Computed values

Within r²SCAN on rescaled PBEsol geometries, (110) cleavage through a layer of substitutional Ge on Fe sites in iron (#229) (Γ_Ge = 4.55 nm⁻² (1 per 4 primitive 2D cells), cell charge q = 0, cleaved between atomic planes spaced by 1.97 Å) (remark: not checked against measurements) is found to have a Griffith work of fracture after relaxation (both fracture surfaces together) of 4.41 J/m^2.

A Zn atom (bonded to 4 O at 1.92 to 2.02 Å) in InGaZnO4 (amorphous) (pristine structure from quench run 7) was studied in LAK on r²SCAN geometries (remark: such values missed their lab check; a learned potential made the glass; the sign means little, as η is near 1), where its nuclear quadrupole coupling constant C_Q of ⁶⁷Zn equals -25.9 MHz.

A metal with a share of the trapped electrons at interstitial H (charge -1; with two electrons trapped on metals) in amorphous In-Ga-Zn oxide (In:Ga:Zn = 2:1:3) was studied in HSE06 ΔSCF on r²SCAN geometries (remark: not checked against measurements; a learned potential made the glass; without the cell's charged background, about 0.2 eV higher per unit of positive charge; some sites may ionize in a larger cell; most sites include a lasting rearrangement of the glass; most sites are probably less stable than at charge +1), where its In 3d BE shift vs. the defect-free film's In mean (average of 6 In sites) equals -0.31 eV, its min. ΔBE(In 3d) (6 In sites, vs. mean In BE of the defect-free film) equals -0.76 eV and its E_b(In 3d, highest of 6 In sites) − E_b(In 3d, defect-free film mean) equals 0.18 eV.

Within r²SCAN-D4//ωB97X-D3(BJ), the Sb(NH2)2⁻ + NH2 channel of dissociative attachment to Sb(NH2)3 in the gas phase (remark: not checked against measurements) is found to have a thermochemical threshold at 0 K of 1.94 eV.

B33 ZrAl was studied in RPBE (remark: not checked against measurements), where its squared Drude plasma frequency (ħω_p)² along a equals 33.0 eV², its square of the intraband plasma energy along the b axis equals 9.78 eV² and its cc component of the squared intraband plasma frequency, (ħω_p,cc)² equals 11.4 eV².

H interstitial migration in diniobium nitride (#162) (along [001], the slowest diffusion direction, tunneling neglected) was studied in r²SCAN+rVV10 + harmonic transition-state theory on rescaled r²SCAN geometries and vibrations (remark: not checked against measurements; reaching this path from the most stable site may cost more), where its log₁₀[D(100 °C)/(m² s⁻¹)] equals -19.9, its log₁₀[D(400 °C)/(m² s⁻¹)] equals -13.6, its log₁₀[D(800 °C)/(m² s⁻¹)] equals -10.8, its activation energy for diffusion from the Arrhenius slope at 400 °C equals 1.03 eV and its log10 D_0 (D_0 in m²/s, T = 400 °C) equals -5.9.

Hydrogen interstitial at an intrinsic-type stacking fault with (111) fault plane in boron nitride (#216) (in the q = +1 charge state) was studied in PBEsol on r²SCAN geometries (remark: not checked against measurements), where its minimum segregation energy over sites in the planar fault, for the side of the polar fault on which the defect has the lower energy, negative if bound to the fault equals -0.121 eV.

gaseous Si(nBu)F2 (name: butyldifluorosilicon) was studied in r²SCAN-D4//ωB97X-D3(BJ) (remark: not checked against measurements), where its vertical ionization energy equals 8.43 eV, its adiabatic ionisation potential (AIP) equals 7.00 eV, its E(neutral) − E(anion) with both at the neutral equilibrium geometry equals 0.72 eV and its vertical detachment energy (VDE) of the anion equals 1.99 eV.

Within transition-state theory on r²SCAN+rVV10, methoxytrimethylsilane adsorbed on amorphous Al2O3 film surface with an areal OH density of 7.2/nm² (in-plane cell area 1.11 nm², pressure of the gas 10 Pa) (remark: not checked against measurements; one patch of a glass that a learned potential made; the slab has a lower form) is found to have a base-10 logarithm of the equilibrium fractional coverage of the intact adsorbate at 250 °C, without reactions of -4.5.

Within r²SCAN, a defect pair of a Ti monovacancy and the H interstitial in rutile (titanium dioxide) (in the q = -3 charge state) (remark: such values missed their lab check, which had only other elements) is found to have an initial-state Ti 2p core-level binding energy shift relative to the pristine crystal for an atom 3.7 Å from the defect center of -0.28 eV and an initial-state Ti 2p core-level binding energy shift relative to the pristine crystal for an atom 4.0 Å from the defect center of -0.34 eV.

Within rev-vdW-DF2, *AlHF2 → *AlHF + *F on the Al/Ni-terminated NiAl(110) facet (remark: this method missed its lab check) is found to have an E_TS − E_IS, with the adsorbed reactant as initial state of 0.91 eV and a transition-state energy relative to the gas-phase reactant of -0.99 eV.

Within PBEsol ΔSCF on r²SCAN+rVV10 geometries, a surface Hf atom (bonded to 6 O, and to Cl of the adsorbate; 3.1 Å below the adsorbate-free surface's top heavy atom) beside intact adsorbed SiCl4 on am-HfO2 with a surface OH concentration of 6.7 per nm² (coverage 0.84 × 10¹⁴ cm⁻²) (remark: its lab check passed, but had no case like this; one small patch, and a learned potential made the glass; its calibration, in a metal, may not carry over; at best metastable, as a reacted form is lower; less sure for a transition metal in a compound) is found to have a Hf 4f7/2 core-level binding energy (CLBE, from the surface's pre-adsorption vacuum level, aligned to one measured peak) of 20.69 eV.

A Ca-for-Si substitution in 4H-silicon carbide (4H, Si(k) site, q = -2) was studied in r²SCAN, where its distance between Ca and its 3 nearest C neighbours equals 2.23 Å, its force constant k of the Ca–C stretch (3 nearest C atoms) equals 9.6 eV/Å², its interatomic distance r(Ca–C) to the 4th closest C atom equals 2.27 Å and its bond-stretching force constant k between Ca and its 4th closest C atom equals 8.4 eV/Å².

an O vacancy near the interface of SiO2 on Si0.75Ge0.25(001) strained to Si (molecular O2 reference state, Fermi level at E_v of Si0.75Ge0.25, site bonded to 2 Si lying 3.0 Å into amorphous SiO2 from interface 2) was studied in HISS (remark: one site in one model; not checked against measurements), where its formation energy of the 0 charge state equals 6.62 eV.

Within ωB97X-D3(BJ), the transition state of the gas-phase reaction Si(CH3)3(N(CH3)2) + cyclo[NHSiH2NHSiH2] → Si(CH3)3(NHSiH2NHSiH2N(CH3)2) (singlet path; second reactant: a molecular model of a silazane ring of two Si; surface modeled: silicon nitride) is found to have a Si-N distance (longer forming bond) of 1.98 Å and a Si-N Mayer bond order (longer forming bond) of 0.70.

Within r²SCAN+rVV10, the ligand transfer F* + BCl3 → Cl* + BFCl2, which hands Cl to a top Sn atom (originally bonded to 6 F) on SnF4(001) (lateral cell area of 1.65 nm²) is found to have a QTAIM charge of the reacting Sn atom in the transition state of 2.84 e, a QTAIM charge of the reacting F atom in the transition state of -0.75 e, a QTAIM charge of the reacting B atom in the transition state of 2.15 e and a QTAIM charge of the reacting Cl atom in the transition state of -0.65 e.